Calculated properties

the reaction NbCl5* + Si* → NbCl4* + SiCl* on Si-terminated NbSi2(10-12) precovered with 13.7 Si per nm², 1.53 nm² cell | RPBE//rev-vdW-DF2 (remark: the layer has a lower arrangement that the search missed; the clean surface was searched harder than the layer) | change in transition-state energy from the clean surface, with both energies relative to the gas 0.13 eV
reaction Zr(CH3)2Cp2* + H* → Zr(CH3)2(Cp)* + CpH* on Si-terminated ZrSi2(021) (axes c < a < b) | r²SCAN+rVV10//rev-vdW-DF2 (remark: this method puts whole depositions too far uphill) | energy of reaction with all species adsorbed separately -0.30 eV
Si_2O≡Si dangling bond near the Si(001)/HfSiO4 interface, 0.6 Å into the Si from interface 2, the lower (001) face of Si against HfSiO4, total charge 0, reaction: Si• + HCl → Si-Cl + H | LC-ωPBE (remark: one path at one site in one model; the released atom ends up bonded, not free; an end point may not be fully relaxed; the path dips below its end; not checked against measurements) | energy of the final state with respect to the neutral dangling bond plus free HCl 0.64 eV
(-111)-oriented monoclinic HfO2 with a hydroxylated surface holding 2.3 terminal OH, 2.3 bridged OH and 2.3 H2O per square nanometre, surface Hf atom (bonded to 6 O, and to N of the adsorbate; 1.9 Å below the adsorbate-free surface's top heavy atom) beside intact adsorbed pyridine, surface coverage 0.76 nm⁻² | HSE06 ΔSCF on r²SCAN+rVV10 geometries (remark: its lab check passed, but had no case like this; its calibration, in a metal, may not carry over; less sure for a transition metal in a compound) | Hf 4f7/2 core-level binding energy (CLBE, from the surface's pre-adsorption vacuum level, aligned to one measured peak) 21.07 eV
an In vacancy near the interface of Al2O3 on As-terminated In0.5Ga0.5As(001), 8.4 Å into the In0.5Ga0.5As from interface 2, the lower As-terminated (001) face of In0.5Ga0.5As against Al2O3, at a site bonded to 4 As | HISS (remark: one site in one model; shallow levels aren't counted; the defect moves or rebonds away from this site) | stable charge state q at E_F = E_V (In0.5Ga0.5As) 3 e | lowest-energy charge state with the Fermi level at the In0.5Ga0.5As CBM -3 e
low-cristobalite SiO2(101) (single-silanol coverage: 4.9 nm⁻²), band of the bend of OH bonded to Hf and Si (mixed with the Si-O stretch of OH bonded to Si; bend of OH bonded to Si; the higher in wavenumber of 2 such; 2 modes per cell) at the reacting site before the step Hf-O-H* + SiCl4 → Hf-O-SiCl3* + HCl (earlier: HfCl4 binds at O-H and loses Cl as HCl, then H2O replaces the grafted group's Cl with OH, releasing HCl (three times)), lateral cell size 1.6 nm² | PBEsol (remark: such values missed their lab check in r2SCAN+rVV10) | harmonic freq. (intensity-weighted avg.) 972 1/cm
HfC in Fm-3m, Sn migration by the vacancy mechanism, on C's site, paired with a vacancy of C | optB86b-vdW on r²SCAN geometries (remark: the same calculation in r2SCAN missed its lab check) | E_a for diffusion at constant c_v 3.38 eV
amorphous indium gallium zinc oxide with an atomic ratio of In:Ga:Zn = 1:3:2, O atom (bonded to 2 Ga and 2 Zn; 3.27 Å from the defect) at an O vacancy with one H 3.9 Å away (charge -1; as H on metal; the missing O was bonded to 2 Ga and 1 Zn; the metals nearest to the vacant site are Zn at 1.2 Å, Ga at 1.8 Å, Ga at 2.2 Å, Zn at 3.1 Å and Zn at 3.6 Å) | HSE06 on r²SCAN geometries (remark: such values missed their lab check; a learned potential made the glass; metals trap two of the electrons, and in HSE06 such forms are almost never as stable as charge +1; includes a lasting rearrangement of the glass) | nuclear quadrupole coupling constant C_Q of ¹⁷O 2.40 MHz
hydrogen-terminated 4H-SiC(0001) with a single Si–H bond on every outermost Si atom, C atom (in C6H18HfN3; bonded to 3 H and N; one of 6 alike) of the adsorbed product of the step Si-H* + Hf(NMe2)4 → Si-Hf(NMe2)3* + HNMe2, surface coverage 1.02 nm⁻² | HSE06 ΔSCF on r²SCAN+rVV10 geometries (remark: not checked against measurements; the product may have lower forms) | C 1s core-level shift (CLS) vs. C bonded to 3 H and N in gas-phase TDMAH, averaged over 8 such atoms 0.01 eV
(001) face of silicon (2×1 structure, rest of the surface covered with H), band of the bend of SiH bonded to Cl and two Si (the higher in wavenumber of 2 such; one mode per cell) at the reacting site before the step Cl* + H* → HCl(g) (with both atoms from the first of two neighbouring top atoms that aren't dimerised (SiH-Cl and SiH-H); each site atom also has an outer H), lateral cell size 2.4 nm² | PBEsol (remark: not checked against measurements) | out-of-plane IR intensity per cell 14 km/mol
3C-SiC (F-43m) with Zn on 1.56% of the Si sites (7.6×10²⁰ cm⁻³), periodic array of neutral dopants, at the undoped r2SCAN lattice, no spin-orbit coupling | TASK on r²SCAN geometries (remark: not checked against measurements) | spin magnetic moment per dopant atom 2 μB | spin magnetic moment at the Zn site 0.18 μB | magnetic moment μ_NN on the neighbors of Zn 0.67 μB
diffusion of B atoms along the Σ5 (310) symmetric tilt grain boundary ([001] tilt axis) in bcc Mo | PBEsol (remark: the same calculation in r2SCAN missed its lab check) | barrier to interstitial diffusion of B along [001] 2.15 eV | barrier to interstitial diffusion of B along [1-30] 2.15 eV
hexagonal Ti2AlN in P63/mmc, No. 194, F bound to the Al vacancy, F coordination: 3 Ti, incl. E_f(V_Al) vs. elemental Al, F source: F2 gas | RPBE on rescaled r²SCAN geometries (remark: not checked against measurements) | E_sol (no ZPE) -1.00 eV | ZPE-corrected solution energy (ZPE from r2SCAN) -0.97 eV
α-Al2O3(1-102) (initially bare) after replacement of 4.1 O/nm² with 2 F per O, removal of one surface atom as AlF3(g), lateral cell area of 1.22 nm² | HSE06//r²SCAN+rVV10 (remark: not checked against measurements; a rebuilt layer, which a real surface needn't reach; an upper bound) | minimum removal energy over the sites sampled, any ligands coming from the surface 3.96 eV
bare (010) face of beta-Ga2O3, surface Ga atom (bonded to 3 O, and to O of the adsorbate; 0.1 Å below the adsorbate-free surface's top heavy atom; Ga-O 1.76 to 1.87 Å, Ga-adsorbate O 1.94 Å) beside reacted HCOOH (split into CHO2 (on Ga) and H (on O)), surface coverage 0.73 nm⁻² | PBEsol ΔSCF on r²SCAN+rVV10 geometries (remark: its lab check passed, but had no case like this; the surface is metastable, as it has a lower form; its calibration, in a metal, may not carry over; other products may be lower) | Ga 2p3/2 core-level binding energy (CLBE, from the surface's pre-adsorption vacuum level, aligned to one measured peak) 1122.88 eV
Al2O3 on gallium-terminated (001) GaSb, mean line of the regular O atoms inside the amorphous Al2O3 in a stack | HSE06 ΔSCF (remark: one small model of the interface) | O 1s BE referenced to the GaSb VBM (calibrated to a single experimental peak) 531.88 eV
aqueous-phase Si–N bond cleavage of Si(OSiH3)(NH2)2–NHSiH3 (silicon oxynitride cluster) by HF2⁻ in the presence of NH4⁺, 3 extra explicit H2O, [preassociated etchant] = 1 M, associative mechanism | ωB97M-V/SMD//B3LYP-D4 (remark: this method missed its lab check) | Gibbs free energy of the third intermediate (adduct) relative to the separated reactants at 25 °C -59.9 kJ/mol | ΔG‡ of TS4 measured from the separated reactants at 25 °C (step with 2 H transfers) -10.8 kJ/mol | Gibbs free energy of the fourth intermediate (adduct) relative to the separated reactants at 25 °C -24.8 kJ/mol | Gibbs free energy at 25 °C of the fifth transition structure (breaking Si–N bond) referenced to the infinitely separated reactants -7.1 kJ/mol | ΔG of the product complex vs. separated reactants (25 °C) -95.1 kJ/mol
tetragonal NbP in I41md, No. 109, brittle cleavage parallel to the (001) crystallographic plane, structure type: NbAs, bulk layer spacing at the cut: 1.91 Å, terminations of the two faces: Nb/P | r²SCAN+rVV10 on r²SCAN geometries (remark: not checked against measurements; r2SCAN probably overstates the clean faces' magnetism) | ideal work of separation W_sep to create two unrelaxed surfaces 5.34 J m-2 | peak cohesive stress in unrelaxed cleavage, approximated by the stress at r2SCAN's peak-stress opening 34.4 GPa
tetragonal IrO2 in P42/mnm, No. 136, Cr_i | optB86b-vdW on r²SCAN geometries (remark: not checked against measurements) | E_sol(Cr) vs. bulk Cr 1.06 eV
interstitial B at the coincidence interface of tetragonal MoSi2(110) with bcc Ta(110), one solute atom per 1.06 nm², matched at 3:7 surface cells, rotated by 24.7°, Ta strained by 1.4% and -3.1% | PBEsol (remark: the same calculation in r2SCAN missed its lab check; an idealized interface, with no sites tried inside the Ta; the conductor would break within itself first) | Rice-Wang change in work of separation per solute atom, solute on the Ta fracture surface (negative if embrittling) 0.10 eV
LiF(100), ligand transfer F* + HI → I* + HF, which hands I to a top Li atom (originally bonded to 5 F), 1.18 nm² cell | rev-vdW-DF2//r²SCAN+rVV10 (remark: r2SCAN+rVV10 missed its lab check on barriers; a higher saddle may lie on the way; no saddle was found; the ligand ends on another atom) | overall barrier including desorption (largest rise from any state to a later one) 0.78 eV
cubic RhAl in Pm-3m, No. 221, vacancy-mediated Ni diffusion, occupying the Al lattice site, associated with a missing Al atom | PBEsol on r²SCAN geometries (remark: not checked against measurements; activation energies built on it missed their lab check) | migration energy for three-dimensional diffusion 2.88 eV | highest transition-state energy among the impurity hops, referenced to the ground-state impurity–vacancy complex 2.88 eV
amorphous In-Ga-Zn oxide (In:Ga:Zn = 2:3:1), Zn atom (bonded to 4 O at 1.95 to 1.99 Å), defect-free, quenched sample 5 | HSE06 on r²SCAN geometries (remark: such values missed their lab check; a learned potential made the glass) | C_Q(⁶⁷Zn) 20.6 MHz
Nb in Im-3m, Pd migration by the vacancy mechanism, path: the lowest for long-range travel, on Nb's site, paired with a vacancy of Nb | r2SCAN (remark: an unconfirmed saddle) | activation energy for migration 1.13 eV
reaction Ni(iPr-dad)2* → Ni(CH3CH(CH3)NCHCHNC(CH3)CH3)(iPr-dad)* + H* on Ni(111), iPr-dad: 1,4-diisopropyl-1,4-diazabutadiene | RPBE//rev-vdW-DF2 (remark: this method puts whole depositions too far uphill; close to its periodic image, so may depend on the cell's size) | energy of reaction with all species adsorbed separately -0.58 eV
GaF3(01-12) at its fivefold site, reaction Ga(N2H4)2* + 3 F* → Ga vacancy + GaF3(N2H4)2(g) at a top Ga atom (originally bonded to 5 F), lateral cell area of 2.01 nm² | HSE06-D3(BJ)//r²SCAN+rVV10 (remark: not checked against measurements; a state may be metastable) | E_des(etch product) 5.33 eV
amorphous indium gallium zinc oxide with an atomic ratio of In:Ga:Zn = 1:4:1, O atom (of a hydroxyl; neighbours Ga at 1.97 Å (which has 4 O), Ga at 1.97 Å (5 O); H at 0.983 Å; 0.98 Å from the defect) at interstitial H (charge +1; as a hydroxyl; nearest metals Ga at 2.4 Å, Ga at 2.4 Å, Ga at 2.7 Å, In at 3.1 Å and Ga at 3.1 Å) | LAK with a full core hole on r²SCAN geometries (remark: such values missed their lab check; a learned potential made the glass) | O K-edge absorption onset shift relative to the same atom without the defect 2.05 eV | shift of the intensity-weighted mean energy of the O K-edge absorption vs. the same atom with the defect absent 1.00 eV
bond-breaking step CH3CH2OH* → CH3CHOH* + hydrogen adatom on iridium (111) with a preadsorbed CH2CHCH2 density of 2.9 nm⁻², simulation cell of 1.03 nm² in the surface plane | RPBE//rev-vdW-DF2 (remark: any barrier to entering the layer is left out) | apparent activation energy relative to the gas-phase reactant 1.80 eV
surface reaction SiH2I2* → SiH2I* + I* on silicon-terminated CoSi2(111) precovered with 1.8 PF3/nm², simulation cell of 1.12 nm² in the surface plane | harmonic transition-state theory on RPBE//rev-vdW-DF2 (remark: the reactant is unbound in this method, so this means little) | log₁₀ of the forward rate constant k_f (s⁻¹) at 200 °C 5.8 | log₁₀ of the forward rate constant k_f (s⁻¹) at 300 °C 6.9 | log₁₀ of the forward rate constant k_f (s⁻¹) at 400 °C 7.7
trigonal Ni2Al3 in P-3m1, No. 164, one extra Si atom, in an Al site, the original Al pushed off it | LAK + defect scattering theory (remark: not checked against measurements; less reliable, as a host atom has left its site; may not be converged with the cell's size) | Tr(Δρ_0)/(3c) (c → 0) 8.05 μΩ cm per at.%
aqueous Si-O scission with HF as the etching species (Si(OH)3-OSi(OH)3 cluster for SiO2), 4 additional explicit water molecules, 1 M etchant, associative mechanism | PBE0-D3(BJ)/SMD//B3LYP-D4 (remark: this method missed its lab check) | Gibbs free energy of the reactant complex relative to the separated reactants at 25 °C 7.6 kJ/mol | Gibbs energy of activation Δ‡G for TS1 measured from the isolated reactants (formation of the Si-F bond, 25 °C) 54.3 kJ/mol | G(first intermediate, adduct) − G(separated reactants) at 25 °C 24.5 kJ/mol | Gibbs free energy of the second transition state (H transfer) relative to the separated reactants at 25 °C 34.3 kJ/mol | free energy of intermediate 2 (an adduct) with respect to the isolated reactants at 25 °C 36.7 kJ/mol | Gibbs free energy of TS3 (Si-O bond cleavage) relative to the separated reactants at 25 °C 39.1 kJ/mol
amorphous In-Ga oxide (In:Ga = 3:1), In atom (bonded to 5 O; to 6 O without the defect; 3.92 Å from the defect) at an O vacancy holding one H (charge -1; as H on metal; the missing O was bonded to 2 In and 2 Ga; nearest metals Ga at 1.8 Å, In at 2.3 Å, In at 2.6 Å, Ga at 3.4 Å and Ga at 3.5 Å) | HSE06 on r²SCAN geometries (remark: such values missed their lab check, which had only other elements; a learned potential made the glass; the structure isn't a minimum in HSE06; it may ionize in a larger cell; metals trap two of the electrons, and in HSE06 such forms are almost never as stable as charge +1; includes a lasting rearrangement of the glass) | ¹¹⁵In quadrupolar coupling constant C_Q 305 MHz